First-principles data

Ho3CoO6 [Cmc21]; r2SCAN; density 8.31 g/cc; energy relative to competing phases 46 meV/atom
Cs-Hg-Bi compound CsHg3Bi [Cmcm], (011) facet; r2SCAN+rVV10; electron work function 3.62 eV
Ta-W compound Ta5W4 [I4/mmm]; r2SCAN; bulk modulus K 248 GPa
Tm2Mn3Ge5 (thulium manganese germanide) [P4/mnc]; r2SCAN; modulus of rigidity 47 GPa; Young's modulus of elasticity 119 GPa
Sc2Rh3In [P-3m1]; HSE06, intrinsic part, bands filled at 300 K; spin-Hall conductivity (SHC) at the HSE06 level -215 ħ/e S/cm; σSH (HSE06, spin ∥ spin current) 5 ħ/e S/cm
Rb2AgPS4 [P-1]; BSE on r2SCAN; sulfur K-edge XANES linear dichroic signal 0.63 Mb; redshift of the first sulfur K-edge peak from the conduction band onset by the Bethe-Salpeter equation 1.8 eV
Au2MnAl [Fm-3m]; r2SCAN; modulus of rigidity 25 GPa; Young's modulus of elasticity 71 GPa
(12-32)-oriented TlBS2 surface [R-3c]; r2SCAN+rVV10; surface energy γ 0.28 J/m^2